V_O near the a-La2O3/a-SiO2 interface, 2.2 Å into the amorphous La2O3 from interface 2, at a site bonded to 4 La
functional: HSE06
remark: one site in one model; the glass itself may hold the carrier; a nearby site is lower; a lower state of another sort isn't counted; not converged with the cell's size; a lower structure may be missing; this method missed its lab check; includes rebonding
vertical level above valence band of amorphous La2O3 (charge +1 to +2): 2.27 eV
relaxation energy after the vertical transition (charge +1 to +2): 1.53 eV
mass-weighted displacement ΔQ between the charge states (+2/+1): 14.8 amu^½ Å

CuBe (space group Pm-3m), cleavage on the (100) plane, cut between atomic planes 1.34 Å apart, with Cu outermost on one side and Be on the other
functional: r2SCAN+rVV10 on r2SCAN geometries
remark: not checked against measurements
relaxed work of separation (both faces together, in the 1×1 cell): 4.64 J/m²
rigid work of separation (both faces together, unrelaxed): 4.82 J/m²
peak traction (in rigid separation, estimated at r2SCAN's peak opening): 26.6 GPa

gaseous CF3CF=CH2, name: 2,3,3,3-tetrafluoropropene
functional: binary-encounter-Bethe (BEB) theory on G0W0 levels//ωB97X-D3(BJ)
remark: not checked against measurements
electron-impact ionization rate coefficient (Maxwellian electrons, kT = 2 eV): 5.7e-17 m³/s
electron-impact ionization rate coefficient (Maxwellian electrons, kT = 3 eV): 6.6e-16 m³/s
electron-impact ionization rate coefficient (Maxwellian electrons, kT = 5 eV): 6.1e-15 m³/s
electron-impact ionization rate coefficient (Maxwellian electrons, kT = 10 eV): 4.5e-14 m³/s

zinc-blende SiC, Si-site Zn, 3C polytype, charge 0, spin 1, about C3v symmetry, nucleus: C with 4 Si at 1.88 to 1.89 Å, 2.95 Å from the atom with the most spin, mean of 3 alike
functional: PBEsol on HSE06 geometries
isotropic ¹³C hyperfine coupling a: 2.27 MHz
axial ¹³C hyperfine coupling b (A∥ = a + 2b): 1.80 MHz
net spin on the atom (in its Voronoi cell): 0.032 electrons

wet-etch step in which H3PO4 in water breaks the Ga-P bond of the GaP cluster model Ga(OH)2(H2O)-PH2, no further explicit waters, etchant at 1 mol/L, a path on which the metal first binds the new group
functional: r2SCAN-D4/SMD//B3LYP-D4
remark: this method missed its lab check; includes the metal's uptake of water; the metal may hold too few waters
Gibbs energy of the reactant complex relative to the separated reactants (25 °C): -42.0 kJ/mol
Gibbs energy of the first transition state relative to the separated reactants (Ga-O forms and H transfer, 25 °C): -27.9 kJ/mol
Gibbs energy of the first intermediate relative to the separated reactants (with the bond whole and a new group other than water on the metal, 25 °C): -51.0 kJ/mol
Gibbs energy of the second transition state relative to the separated reactants (3 H transfers, 25 °C): -6.6 kJ/mol
Gibbs energy of the second intermediate relative to the separated reactants (with the bond whole and a new group other than water on the metal, 25 °C): -38.6 kJ/mol
Gibbs energy of the product complex relative to the separated reactants (25 °C): -33.1 kJ/mol

NH3* dissociation to NH2* + H* on CH2CHCHCH2/Mo(110) with 1.8 CH2CHCHCH2 species/nm², 1.12 nm² cell
functional: RPBE//rev-vdW-DF2
remark: the layer has a lower arrangement that the search missed
activation barrier from the adsorbed reactant: 0.84 eV
reverse activation barrier from the separately adsorbed products: 1.72 eV
energy of the transition state less that on the clean surface, both relative to the gas: 0.18 eV

amorphous phase of In-Ga-Zn-O with 5:1:3 cation stoichiometry, In atom (bonded to 5 O at 2.08 to 2.32 Å) (the lower in coupling of 2 such), defect-free, quenched sample 6
functional: LAK on r2SCAN geometries
remark: such values missed their lab check, which had only other elements; a learned potential made the glass
quadrupole coupling C_Q of ¹¹⁵In: 227 MHz

HfO2 (space group Pca21), N on O's site next to Ta on Hf's site, charge +1, at a 3-fold site of O, C1 symmetry, atom: the defect's N, with 1 Ta, 2 Hf and 4 O as neighbours
functional: PBEsol at r2SCAN's lattice
single-atom (Einstein) wavenumber (stiffest axis, with all other atoms held): 673 cm-1

alpha-AlF3 (01-12), 6-fold coordinated site, reaction Al* + F* + NH3(g) → Al(NH2)* + HF(g) at a top Al atom (originally bonded to 6 F), 1.92 nm² cell
functional: rev-vdW-DF2//r2SCAN+rVV10
remark: not checked against measurements
reaction energy of the ligand's uptake: 0.42 eV

zinc-blende ZnS (space group F-43m), Cu on Zn's site
functional: HSE06
remark: a further charge may be stable; this method missed its lab check
highest stable charge: 0.00 e
lowest stable charge: -1 e

single Ir-for-Ni substitution 1.6 Å under the mixed Ni–Si termination of NiSi(010), axes b < a < c
functional: rev-vdW-DF2
remark: this method missed its lab check on pure metals
substitution energy (Ir taken from solid Ir, Ni returned to ferromagnetic solid Ni): -0.29 eV
segregation energy (from the like site 5.0 Å deep, negative if this site is favored): -0.01 eV

HfSiO4 (space group I4_1/amd, No. 141), Si-site P complexed with Hf-site Y, charge -1, spin 1/2, about C1 symmetry, nucleus: O with 1 P at 1.61 Å and 2 Hf at 2.19 to 2.30 Å, 1.61 Å from the atom with the most spin
functional: HSE06
remark: this charge is never the stable one
isotropic ¹⁷O hyperfine coupling a: -29.2 MHz
axial ¹⁷O hyperfine coupling b (A∥ = a + 2b): -5.64 MHz
quadrupole coupling eQVzz/h of ¹⁷O: -5.82 MHz
field-gradient asymmetry η: 0.44
net spin on the atom (in its Voronoi cell): 0.037 electrons
net s spin on the atom (in its PAW sphere): 0.003 electrons

cubic In2O3, In-site Be, C2-symmetric In site, charge +3, Be relaxed off the site
functional: r²SCAN
displacement of Be from the lattice site: 0.88 Å

Al3Hf (space group I4/mmm), free-standing 1.15 nm diameter [100] nanowire, D022 structure, 24 atoms per repeat, as Al18Hf6
functional: r²SCAN
remark: this method missed its lab check on elements' work functions; partly reconstructed from the ideal cut
work function: 3.90 eV

amorphous gallium-zinc oxide (1:2 Ga:Zn), O atom (neighbours Zn at 1.95 Å (which has 4 O), Zn at 1.98 Å (3 O), Ga at 2.00 Å (4 O), Zn at 2.10 Å (4 O); 2.28 Å from the defect) at an O vacancy (charge 0; the missing O was bonded to 2 Ga and 2 Zn; nearest metals Ga at 1.5 Å, Zn at 1.5 Å, Ga at 1.9 Å, Zn at 2.9 Å and Ga at 3.5 Å)
functional: r²SCAN
remark: such values missed their lab check; a learned potential made the glass
quadrupole coupling C_Q of ¹⁷O: -3.98 MHz
field-gradient asymmetry η: 0.21

aqueous-phase conversion of [Cr(C2H8NO)(OH)(H2O)4]³⁺ to [Cr(C2H7NO)(C2H8NO)(OH)(H2O)2]³⁺ by uptake of neutral C2H7NO and loss of 2 H2O, ligand, in any protonation state: ethanolamine
functional: ωB97M-V/C-PCM//B3LYP-D4 with no outer waters
remark: the same calculation in ωB97M-V/SMD missed its lab check
log10 of the binding constant at 25 °C: 10.3